Calculated properties

With DFT (PBEsol), we obtain for ZrTi2PdSi4 [Pm] (-3% uniaxial strain along [010]) a lattice constant a of 4.978 Å, a unit-cell edge length b of 3.560 Å, a c lattice constant of 6.936 Å, a D_calc of 5.482 g/cc, an avg. NN distance r_NN of 2.459 Å and a shortest Ti–neighbor distance in the first coordination shell of 2.519 Å. With revPBE, we obtain for HfMoWTiO8 [Pmmm] (+2% biaxial strain in the (100) plane) a computed E_g of 0.0 eV.